First-principles data

According to r2SCAN+rVV10//rev-vdW-DF2, ring fragment cyclo[CH(SiI<sub>3</sub>)CHCHCHCH] adsorbed on the Si-terminated NbSi<sub>2</sub>(10-12) facet (remark: the same calculation in rev-vdW-DF2 missed its lab check) has an adsorbate binding energy (negative = attractive) of -1.73 eV and a ΔE<sub>form</sub> (ref. HI(g), SiH<sub>4</sub>(g), CH<sub>4</sub>(g), H<sub>2</sub>(g)) of 2.77 eV.
At the vdW-DF2 level, chlorine atom bound to the bare copper(111) surface (coverage 1.14 per nm²) (remark: the same calculation in r2SCAN+rVV10 missed its lab check) shows an electronic adsorption energy ΔE<sub>ads</sub>, exothermic negative of -2.92 eV and an adsorption energy relative to ½ Cl<sub>2</sub> of -1.79 eV.
At the optB88-vdW//rev-vdW-DF2 level, NH<sub>3</sub> adsorbed on Ru(0001) already carrying 11.8 O adatoms per square nanometre (1.02 nm² cell) (remark: the same calculation in rev-vdW-DF2 missed its lab check on clean surfaces) shows an adsorbate binding energy (negative = attractive) of -1.68 eV and an adsorption energy difference from the bare surface (positive if weaker) of -0.52 eV.
At the optB88-vdW//rev-vdW-DF2 level, Al(N(CH3)2)2Cl adsorbed on Al-terminated Al3Ta(110) (remark: the same calculation in rev-vdW-DF2 missed its lab check) shows an adsorbate binding energy (negative = attractive) of -3.13 eV and a formation energy (reference states: Al(s), CH<sub>4</sub>(g), NH<sub>3</sub>(g), HCl(g), H<sub>2</sub>(g)) of -1.27 eV.